Calculated properties

- cubic perovskite KNiF<sub>3</sub> (No. 221), +1.5% biaxial strain in the (001) plane: r2SCAN (remark: not the ground state) lowest optical phonon frequency at Γ (imaginary shown as negative) 121.2 cm⁻¹
- HfTi<sub>2</sub>O<sub>6</sub> (No. 164): LDA CBM effective mass 1.10 m₀
- Lu2SbBi (R-3m): PET-OMat-S (machine-learned potential) lowest optical phonon frequency at Γ (imaginary shown as negative) 75.77 cm⁻¹
- ordered Ge<sub>0.25</sub>Si<sub>0.75</sub>O<sub>2</sub> (No. 12), +2% uniaxial strain along [001]: r2SCAN directional harmonic mean hole mass ⟨1/m<sub>h</sub>*⟩⁻¹ 1.294 m₀
- SmMoFe<sub>11</sub> (No. 44): PBE V/N 13.1 Å^3/atom
- ordered PdGe<sub>0.25</sub>Si<sub>0.75</sub> (No. 6), -2% biaxial strain in the (010) plane: SevenNet-l3i5 (machine-learned potential) ΔE vs. the undeformed cell 3.982 meV per atom, mean in-plane normal stress in the tension-positive convention -2.004 GPa
- PtHf3C3Sn (P3m1), at 6 GPa: PBEsol V/N 16.6 Å^3/atom
- wurtzite GaN, +3% biaxial strain in the (0001) plane: GLLB-SC directional harmonic mean hole mass ⟨1/m<sub>h</sub>*⟩⁻¹ 0.368 m₀; vs experiment: unstrained GaN (wurtzite, P63mc): hole mass = 0.8 m_e (approximate)
- CuSeO<sub>4</sub> (No. 63), +0.75% uniaxial strain along [100]: SevenNet-0 (machine-learned potential) ΔE vs. the undeformed cell 0.207 meV per atom, uniaxial stress σ (positive in tension) 0.696 GPa
- Co<sub>2</sub>AlSb (No. 31): PBE V/N 14.2 Å^3/atom
- Cd2PI (R3m): PET-OMat-S+D3(BJ) (machine-learned potential) V/N 31.2 Å^3/atom
- SrAl<sub>2</sub>ZrO<sub>6</sub> (No. 123): rSCAN directional harmonic mean hole mass ⟨1/m<sub>h</sub>*⟩⁻¹ 0.811 m₀